Simulation summary

Calculations on a (100)-oriented surface of AlB2N2P (I-4m2) (5.9 Å thick) with HISS (remark: doubtful: it includes the strain energy of another functional's geometry) yield a specific surface energy of 1.07 J m⁻². With DFT-HSE06, we obtain for Cu2PdY3 (P4/mmm) (remark: doubtful: it includes the strain energy of another functional's geometry) a formation energy per atom of -0.50 eV per atom. With r2SCAN+SOC, we obtain for a (100)-oriented surface of Al2Pd8Sb (C2/m) (6.6 Å thick) an average DOS within approximately ±0.2 eV of the Fermi level of 0.454 states/eV per atom. With DFT-r2SCAN, we obtain for the (100) surface of Ta3Ge2 (P4/mbm) (13.6 Å film) a theoretical bandgap energy of 0.00 eV. With DFT-r2SCAN, we obtain for Hg substituting for In in In2AlN2As (Imm2) (1 in 10) a substitution energy E_sub of 2.08 eV. With HISS, we obtain for a slab model of the (001) surface of As2Mg (~8 Å thick, outermost As replaced by P) a theoretical bandgap energy of 1.80 eV. With PET-OMat-S (machine-learned potential), we obtain for a neutral Co-on-Al antisite (12-fold site) in TiCo2Al5 (I4/mmm) (32-atom cell, from the pure elements) a defect formation energy of 0.70 eV. With DFT-r2SCAN, we obtain for BiInMg2 (Pmmn) (remark: doubtful) an average DOS within approximately ±0.2 eV of the Fermi level of 0.393 states/eV per atom. With DFT (LDA), we obtain for a (100)-oriented surface of tetragonal Na3S4Sb (P-42_1c) (10.6 Å thick) an electron affinity of 4.16 eV. With r2SCAN+SOC, we obtain for a (010)-oriented surface of C2MoN2Zr3 (Cm) (4.8 Å thick) a theoretical bandgap energy of 0.00 eV. Calculations on a (10-10)-oriented surface of Al6RuSi2 (P-62m) (17.5 Å thick) with WC yield an average DOS within approximately ±0.2 eV of the Fermi level of 0.241 states/eV per atom. Calculations on a (110)-oriented surface of CuGa4Y5 (P4/mmm) (7.4 Å thick) with DFT-HSE06 yield an electron work function of 3.56 eV. Calculations on a neutral Mg monovacancy (V(Mg)) in MgO4Y2 (Imma) (28 atoms per supercell) with PBEsol+SOC (remark: doubtful: the cell, or its vacuum, may be too small for this result) yield a theoretical width of the largest electronic gap close to E_F of 3.058 eV and a theoretical E_LUMO − E_HOMO of 0.302 eV. With PET-OMat-S (machine-learned potential), we obtain for CuFe2TiZr2 (I4/mmm) a formation energy per atom of -0.19 eV per atom. Calculations on the (100) surface of V7Pt (I4/mmm) (4.2 Å film) with DFT-r2SCAN yield a specific surface energy of 2.78 J m⁻². Calculations on ordered In0.5Ga1.5S3 (P1) with DFT-HSE06 yield a theoretical bandgap energy of 2.95 eV. With HSE06+D3(BJ), we obtain for Ge at the Sn position (Ge(Sn)) in 2H-S2Sn (1 in every 9 substituted) a theoretical width of the largest electronic gap close to E_F of 2.248 eV and a theoretical E_LUMO − E_HOMO of 2.248 eV. Experimentally, undoped S2Sn (berndtite, P-3m1) has a band gap of 2.1 eV. With DFT-PBEsol, we obtain for Cs3O4RbRh (Cm) a net spin moment of 0.33 μB per atom. Calculations on a (100)-oriented surface of Br3CaCs (Cmcm) (8.6 Å thick) with vdW-DF3-opt1 yield an electron affinity of 2.60 eV. With r2SCAN+SOC, we obtain for a (010)-oriented surface of HfN5Ti2Zr2 (Immm) (8.9 Å thick) an electron work function of 2.25 eV. With DFT-PBEsol, we obtain for Ge4HgPbSe4Te2 (Cm) a crystal density of 7.195 g cm⁻³, a mean NN distance of 2.782 Å, an a-axis length of 21.23 Å, a b-axis lattice constant of 4.094 Å, a c-axis lattice parameter of 7.045 Å and a lattice angle β of the conventional cell of 106.9 degrees. With r2SCAN+rVV10, we obtain for Cl at the Te position (Cl(Te)) (next to 3 As) in As2Ge2Te5 (P-3m1) (20% Cl doping) (remark: doubtful: two programs disagree under rev-vdW-DF2) an average distance from the dopant site to its 3 nearest neighbors of 2.860 Å. With r2SCAN+D3(BJ)-ATM, we obtain for a sheet of Li2TeCl6 (P-31m) (1 layer) a CBM effective mass of 1.13 m0. With DFT-PBEsol, we obtain for CuLa4Pt3 (Pmm2) an average DOS within approximately ±0.4 eV of the Fermi level of 0.794 states/eV per atom. With DFT-PBEsol, we obtain for ordered Zr1.5Ti1.5Au (Pmm2) an average DOS within approximately ±0.4 eV of the Fermi level of 1.073 states/eV per atom. Calculations on Sb2SrTi (R-3m) with DFT-PBEsol yield an elastic constant C13 of 46.78 GPa, an elastic constant C33 of 88.70 GPa, an elastic constant C44 of 45.40 GPa, a ν_VRH of 0.294, a longitudinal sound velocity v_l (polycrystalline) of 4.009 km/s and an isotropic aggregate V_S of 2.165 km/s. Calculations on Se substituting for O in Li2CuO2 (C2/m) (1 in 12) with DFT-HSE06 (remark: doubtful: it includes the strain energy of another functional's geometry) yield a substitution energy E_sub of 3.74 eV. With SG4, we obtain for Hf at the Ta position (Hf(Ta)) (14-fold site) in Ta8V (I4/mmm) (1 in every 24 substituted) (remark: doubtful: it includes the strain energy of another functional's geometry) a substitution energy E_sub of 0.33 eV. With DFT-r2SCAN, we obtain for a (010)-oriented surface of Ge2Hf2Pt (C2/m) (8.1 Å thick) a mean NN distance of 2.593 Å, a height difference between the highest and lowest nuclei in the film of 6.816 Å and a minimum atomic pair distance r_min of 2.397 Å. With r2SCAN+rVV10, we obtain for Pb substituting for Cu in Ba3Cu2Fe2O5Se2 (Fmmm) (1 in 4) (remark: not the ground state) an average DOS within approximately ±0.4 eV of the Fermi level of 0.176 states/eV per atom, a DOS spin polarization near E_F of -77.98 %, a total spin magnetic moment of the cell of 18.88 μB and a largest on-site spin moment of 3.777 μB. Calculations on the (001) surface of SrGeN2 (P21/c) (13.1 Å film) with DFT (LDA) yield an electron affinity of 2.03 eV. With DFT-PBEsol, we obtain for Ba2Ca2Cd2AsPBi2 (Cm) (remark: doubtful: the gap is so narrow that the bands may be inverted) a CBM effective mass of 0.30 m0.